{"formula": "Si-terminated IrSi(011) with one Ir atom 0.8 Å below the surface replaced by W", "case": "c > a > b cell setting", "xc": "rev-vdW-DF2", "remark": "this method missed its lab check on pure metals", "substitution energy (W taken from solid W, Ir returned to solid Ir) [eV]": 1.87, "segregation energy (from the like site 3.5 Å deep, negative if this site is favored) [eV]": 0.23}
{"formula": "bare (0001) surface of α-Al₂O₃", "case": "surface Al atom (bonded to 3 O, and to O of the adsorbate; 0.5 Å above the adsorbate-free surface's top heavy atom) beside reacted acetylacetone (enol) (split into C5H7O2 (on Al) and H (on O)), coverage 0.73 × 10¹⁴ cm⁻²", "xc": "HSE06 ΔSCF on r²SCAN+rVV10 geometries", "remark": "other products may be lower", "core-level Al 2p3/2 binding-energy shift (relative to the substrate's own line) [eV]": 0.55}
{"formula": "N on O's site in amorphous InGaZnO4 (cooled at 3 K/ps)", "case": "mean over sites", "xc": "HSE06", "remark": "a learned potential made the glass; not checked against measurements, and a related check on crystals missed; a single hole may be bound too weakly", "effective correlation energy U [eV]": -0.03}
{"formula": "amorphous In-Ga-Zn-O (In:Ga:Zn = 5:1:6)", "case": "In atom (bonded to 5 O; to 4 O without the defect; 3.22 Å from the defect) at interstitial H (charge -1; as a hydroxyl; nearest metals Zn at 2.4 Å, Ga at 2.5 Å, Zn at 2.6 Å, In at 2.8 Å and In at 3.0 Å)", "xc": "r2SCAN", "remark": "not checked against measurements; a learned potential made the glass; it may ionize in a larger cell; metals trap two of the electrons, and in HSE06 such forms are almost never as stable as charge +1; without the cell's charged background, about 0.2 eV higher per unit of positive charge; with the core hole its sign may differ", "initial-state In 1s binding-energy shift (relative to its element's mean in the defect-free film) [eV]": -0.12, "initial-state In 1s binding-energy shift (relative to the same atom without the defect) [eV]": -0.10}
{"formula": "Al3Sc", "sg": "Pm-3m", "case": "Cr on Al's site", "xc": "RPBE on r²SCAN geometries", "remark": "not checked against measurements", "solution energy (against bulk Cr and bulk Al) [eV]": 0.83}
{"formula": "bare Mo(110)", "case": "Cl atom (in ClSi; bonded to Si) of reacted SiCl4 (split into ClSi (on Mo) and 3 × Cl (on Mo)), coverage 0.89 per nm²", "xc": "PBEsol ΔSCF on r²SCAN+rVV10 geometries", "remark": "its lab check passed, but had no case like this; other products may be lower", "core-level Cl 2p3/2 binding energy (from the Fermi level, calibrated to one measured line) [eV]": 198.88}
{"formula": "gas-phase reaction AsMe2(NEt2) → AsMe2 + NEt2", "xc": "a collision-limit estimate on CCSD(T)//PBE0-D3(BJ)", "remark": "not checked against measurements", "log10 of an upper bound on the high-pressure rate constant in s⁻¹ (200 °C)": -6.4, "log10 of an upper bound on the high-pressure rate constant in s⁻¹ (300 °C)": -1.9, "log10 of an upper bound on the high-pressure rate constant in s⁻¹ (400 °C)": 1.3}
{"formula": "the gas-phase reaction BCl2(NHtBu) → BCl2 + NHtBu", "xc": "a collision-limit estimate on CCSD(T)//PBE0-D3(BJ)", "remark": "not checked against measurements", "log10 of an upper bound on the high-pressure rate constant in s⁻¹ (200 °C)": -39.3, "log10 of an upper bound on the high-pressure rate constant in s⁻¹ (300 °C)": -28.9, "log10 of an upper bound on the high-pressure rate constant in s⁻¹ (400 °C)": -21.6}
{"formula": "anatase TiO2", "sg": "I41/amd", "case": "Al on Ti's site, charge +1, spin 1, about Cs symmetry, nucleus: O with 3 Ti at 1.92 to 2.00 Å, 2.78 Å from the atom with the most spin, mean of 2 alike", "xc": "HSE06", "remark": "a lower, rearranged state exists", "isotropic ¹⁷O hyperfine coupling a [MHz]": -3.41, "axial ¹⁷O hyperfine coupling b (A∥ = a + 2b) [MHz]": -2.75, "quadrupole coupling eQVzz/h of ¹⁷O [MHz]": -1.19, "field-gradient asymmetry η": 0.77, "net spin on the atom (in its Voronoi cell) [electrons]": 0.030, "net s spin on the atom (in its PAW sphere) [electrons]": 0.001}
{"formula": "HfO₂:Si (Pca2₁, Si on 6.25% of cation sites)", "case": "biaxially strained (0%) (001) film, single Hf₃₀Si₂O₆₄ SQS, coherent polarization reversal, O-crossing path through Pbcm (cation planes traversed)", "xc": "r2SCAN", "remark": "the same calculation in r2SCAN+rVV10 missed its lab check; real films switch at far lower fields", "intrinsic coercive field from the path's steepest slope (forward) [MV/cm]": 20.0, "intrinsic coercive field from the path's steepest slope (backward) [MV/cm]": 20.0}
{"formula": "clean W(110)", "case": "reaction Hf(MeCp)2Me(OMe) → C14H19HfO* + H* (by C-H scission; Hf(MeCp)2Me(OMe) = methoxo(methyl)bis(methylcyclopentadienyl)hafnium), 1.13 nm² slab cell, gas phase at 10 Pa", "xc": "transition-state theory on r²SCAN+rVV10", "remark": "this method missed its lab check on sticking probabilities; crowded by its periodic images; the adsorbed molecule has a nearly broken bond; with estimated vibrations", "log10 of the net rate per site in s⁻¹, ignoring competing reactions (150 °C)": 4.1, "log10 of the net rate per site in s⁻¹, ignoring competing reactions (250 °C)": 4.1, "log10 of the net rate per site in s⁻¹, ignoring competing reactions (350 °C)": 4.0, "log10 of the net rate per site in s⁻¹, ignoring competing reactions (450 °C)": 4.0}
{"formula": "bare RuAl(110)", "case": "S atom (in C4H4S; bonded to C, and to 2 Ru and Al of the surface) of reacted thiophene (rearranged), coverage 1.00 per nm²", "xc": "RPBE ΔSCF on r²SCAN+rVV10 geometries", "remark": "not checked against measurements; other products may be lower", "core-level S 2p3/2 binding-energy shift (relative to S bonded to 2 C in gaseous thiophene, after adding the adsorbate-free surface's work function) [eV]": -2.71}
{"formula": "Cl-covered Si(001)-2×1", "case": "reaction Ge2H6(g) + Cl* → GeH3* + GeH3Cl(g) (exchange with a surface group; the two bonds swap partners) at a surface Si atom, 2.36 nm² cell", "xc": "r²SCAN+rVV10", "remark": "not checked against measurements; includes a rearrangement after desorption; other bonds change too; the product isn't quite the equation's", "desorption energy of the gaseous product [eV]": -0.15}
{"formula": "amorphous SiO2 with 4.1 OH per nm²", "case": "reaction O-H* + HfCp(NMe2)3 → O-Hf(C5H5)(NMe2)2* + HNMe2 (HfCp(NMe2)3 = (cyclopentadienyl)tris(dimethylamido)hafnium) at a full inhibitor layer of bis(dimethylamino)dimethylsilane (bound by SiMe2(NMe2)2 + H* → SiC4H12N* + C2H7N; 2.1 per nm²), 1.45 nm² cell, gas at 10 Pa", "xc": "transition-state theory on r²SCAN+rVV10", "remark": "not checked against measurements; an unconfirmed saddle; one patch of a glass that a learned potential made; the slab has a lower form; with estimated vibrations", "Arrhenius activation energy of the reaction from the adsorbed state (250 °C) [eV]": 0.65, "log10 of the prefactor of the reaction from the adsorbed state in s⁻¹ (250 °C)": 9.8, "log10 of the rate constant of the reaction from the adsorbed state in s⁻¹ (250 °C)": 3.6, "log10 of the reaction probability per collision (250 °C)": -9.0}
{"formula": "cyclo-C(CH₃)CH₂CH₂CH₂CH adsorbed on Pt(111)", "xc": "rev-vdW-DF2", "remark": "this method missed its lab check on binding energies", "harmonic free energy of adsorption at 10 Pa (200 °C) [eV]": -0.19, "harmonic free energy of adsorption at 10 Pa (300 °C) [eV]": 0.11, "harmonic free energy of adsorption at 10 Pa (400 °C) [eV]": 0.39}
{"formula": "molybdenum disilicide", "sg": "I4/mmm", "case": "C11b crystal, one-dimensional strain along the normal to (001), laterally clamped", "xc": "r2SCAN", "remark": "past the first instability in r2SCAN", "stiffness of the softest long-wavelength acoustic wave (at 12% tensile strain) [GPa]": 72.5, "stiffness of the softest long-wavelength acoustic wave (at 15% tensile strain) [GPa]": 35.9}
{"formula": "amorphous HfO₂ film surface with an areal OH density of 6.7/nm²", "case": "reaction Ru(chd)(CO)3 → Ru(chd)(CO)2* + CO (Ru(chd)(CO)3 = tricarbonyl(1,3-cyclohexadiene)ruthenium), 1.19 nm² slab cell, gas phase at 10 Pa", "xc": "transition-state theory on HSE06-D3(BJ)//r²SCAN+rVV10", "remark": "r2SCAN+rVV10 missed its lab check on sticking probabilities; one patch of a glass that a learned potential made", "log10 of the net rate per site in s⁻¹, ignoring competing reactions (150 °C)": -6.8, "log10 of the net rate per site in s⁻¹, ignoring competing reactions (250 °C)": -5.5, "log10 of the net rate per site in s⁻¹, ignoring competing reactions (350 °C)": -4.8, "log10 of the net rate per site in s⁻¹, ignoring competing reactions (450 °C)": -4.3}
{"formula": "tetragonal (P42/nmc) HfO2 with Ba on 3.12% of the cation sites and compensating vacancies on 1.56% of the O sites", "case": "stress-free, one quasi-random Hf31BaO63 cell", "xc": "HSE06 on r²SCAN+rVV10 geometries", "remark": "not checked against measurements; the tetragonal cell is distorted, and is tetragonal only on average", "calculated band gap (counting any defect levels) [eV]": 6.00}
{"formula": "H₂ on unpassivated TiN(100)", "case": "molecular adsorbate, areal density 0.86 nm⁻²", "xc": "r²SCAN+rVV10", "net Bader charge on the adsorbate [e]": -0.02, "work function change on adsorption [eV]": -0.11}
{"formula": "bare β-Si3N4(0001)", "case": "C atom (bonded to 3 H and C) of intact adsorbed acetic acid, coverage 0.67 per nm²", "xc": "PBEsol ΔSCF on r²SCAN+rVV10 geometries", "remark": "its lab check passed, but had no case like this; the surface is metastable, as it has a lower form; at best metastable, as a reacted form is lower", "core-level C 1s binding energy (from the vacuum level of the adsorbate-free surface, calibrated to one measured line) [eV]": 290.38}
{"formula": "lone rhodium atom on a free-standing one-layer 1H-WS₂ membrane with one missing S atom in the top face", "xc": "RPBE on r²SCAN+rVV10 geometries", "remark": "the same calculation in r2SCAN+rVV10 missed its lab check", "binding energy (at its deepest site, against the free atom, positive if bound) [eV]": 3.91, "energy relative to the free atom (at the transition state for passing through) [eV]": 1.83, "energy relative to an adatom on the pristine sheet (at its deepest site) [eV]": -1.87, "energy relative to an adatom on the pristine sheet (at the transition state for passing through) [eV]": 3.88}
{"formula": "N dopant at the coincidence-matched Ru(0001)–Ti(0001) heterointerface", "case": "site: most stable interstitial, area per solute: 1.01 nm², matched surface cells: 16:13, rotation: 13.9°, Ti strain: 2.2% and 2.2%", "xc": "r2SCAN", "remark": "not checked against measurements; an idealized interface, with no sites tried inside the Ti", "segregation energy from an interstitial site in bulk Ru (negative if bound) [eV]": -3.92}
{"formula": "free-standing ZrO₂ slab (parent phase: tetragonal P42/nmc, orientation: (100), cation layers: 8)", "case": "O exchanged for NH on both surfaces at 3 per 37 Å² each, indexed to lattice parameters 3.6, 3.6 and 5.2 Å", "xc": "HSE06 on r²SCAN+rVV10 geometries", "remark": "this method missed its lab check; it may have no barrier to the lower form; sensitive to the arrangement of H; only metastable; the k-mesh can miss a band edge", "ionisation energy (from the bulk band edge, face with the higher vacuum level) [eV]": 6.30, "ionisation energy (from the bulk band edge, face with the lower vacuum level) [eV]": 6.22}
{"formula": "unpassivated InP(110) surface", "case": "etch step *In + *PH2 + HCl(g) → *In-Cl + PH3(g) (HCl turning PH2 into PH3; once the site has reacted with 2 HCl), surface unit cell of 1.47 nm²", "xc": "transition-state theory on rev-vdW-DF2//r²SCAN+rVV10", "remark": "not checked against measurements; a higher saddle may lie on the way; the barrier may be largely the molecule's release from another site; the reference surface relaxed to a lower form", "log10 of the rate of crossing the barrier in s⁻¹ (from the gas at 1 Torr, per free site, 25 °C)": 2.4, "log10 of the rate of crossing the barrier in s⁻¹ (from the gas at 1 Torr, per free site, 250 °C)": 2.2, "log10 of the rate of crossing the barrier in s⁻¹ (from the gas at 1 Torr, per free site, 600 °C)": 2.2, "log10 of the rate constant of crossing the barrier in s⁻¹ (from the adsorbed state, 25 °C)": 2.6, "log10 of the rate constant of crossing the barrier in s⁻¹ (from the adsorbed state, 250 °C)": 7.1, "log10 of the rate constant of crossing the barrier in s⁻¹ (from the adsorbed state, 600 °C)": 9.5}
{"formula": "zinc-blende Si₀.₅Ge₀.₅", "sg": "F4̄3m", "case": "vacancy-P pair (VSi–PSi), an ordered alloy, charge 0, spin 1/2, about C1 symmetry, nucleus: Ge with 3 Si at 2.42 to 2.50 Å, 3.64 Å from the atom with the most spin", "xc": "DD-PBE0 on HSE06 geometries", "remark": "the ground state is unsure", "net spin on the atom (in its Voronoi cell) [electrons]": 0.049}
{"formula": "gas-phase ion-pair formation e⁻ + Ir(CO)(CNMe) → Ir(CNMe)⁻ + CO⁺ + e⁻", "case": "CNMe: methyl isocyanide", "xc": "ωB97M-V//ωB97X-D3(BJ)", "remark": "not checked against measurements; unsure, as CCSD(T) disagrees; includes a large, rough spin-orbit shift", "thermochemical threshold energy at 0 K [eV]": 15.92}
{"formula": "gaseous MoCl3(NH2)⁻", "case": "quartet, anion of: amidotrichloromolybdenum", "xc": "ωB97X-D3(BJ)", "largest Cl-Mo-N angle [degrees]": 131}
{"formula": "dissociative electron ionisation of an isolated SiF₂(NH₂)₂ molecule into SiF(NH₂)₂⁺, atomic fluorine and 2 outgoing electrons", "xc": "r²SCAN-D4//ωB97X-D3(BJ)", "remark": "not checked against measurements", "thermochemical threshold energy at 0 K [eV]": 13.34}
{"formula": "wurtzite ZnO", "sg": "P63mc", "case": "Cu on Zn's site next to a vacancy of Zn, charge 0, spin 3/2, about C1 symmetry, nucleus: Zn with 4 O at 1.94 to 2.00 Å, 5.63 Å from the atom with the most spin", "xc": "r²SCAN on HSE06 geometries", "remark": "another electronic state than HSE06's; sensitive to the k-mesh; the isotropic part lacks core polarization", "isotropic ⁶⁷Zn hyperfine coupling a [MHz]": -6.17, "axial ⁶⁷Zn hyperfine coupling b (A∥ = a + 2b) [MHz]": -0.64}
{"formula": "reaction CoCp(CO)2(g) + 2 SiHCl3(g) + 1/2 H2(g) → CoSi(s) + SiCl4(g) + CpH(g) + 2 CO(g) + 2 HCl(g)", "xc": "optB88-vdW//rev-vdW-DF2", "remark": "this method missed its lab check, putting depositions too far uphill", "electronic reaction energy [eV]": 2.26, "reaction free energy with each gas at 1 bar (200 °C) [eV]": 0.59, "reaction free energy with each gas at 1 bar (300 °C) [eV]": 0.26, "reaction free energy with each gas at 1 bar (400 °C) [eV]": -0.06}
{"formula": "Sc + Ti system (two neutral atoms in free space)", "case": "lowest state found, referenced to the free atoms", "xc": "scalar-relativistic ωB97M-V", "remark": "not checked against measurements", "interaction energy (0.2 Å apart) [eV]": 8855.8, "interaction energy (0.25 Å apart) [eV]": 5569.1, "interaction energy (0.3 Å apart) [eV]": 3651.0, "interaction energy (0.35 Å apart) [eV]": 2471.8, "interaction energy (0.4 Å apart) [eV]": 1722.2, "interaction energy (0.45 Å apart) [eV]": 1240.3}
{"formula": "diamond-cubic germanium", "case": "interstitial Na atom (Naᵢ), +1 charge state, excluding phonon scattering by free carriers", "xc": "PBEsol (partly with r²SCAN force constants) + T-matrix and Boltzmann transport", "remark": "the same calculation in r2SCAN missed its lab check on dopants that give free carriers; the host's gap nearly or wholly closes in this functional", "lattice thermal conductivity at 300 K (1e17 defects/cm³) [W/(m K)]": 49.9, "lattice thermal conductivity at 300 K (1e18 defects/cm³) [W/(m K)]": 49.7, "lattice thermal conductivity at 300 K (1e19 defects/cm³) [W/(m K)]": 48.3, "lattice thermal conductivity at 300 K (1e20 defects/cm³) [W/(m K)]": 39.9, "lattice thermal conductivity at 300 K (1e21 defects/cm³) [W/(m K)]": 24.5}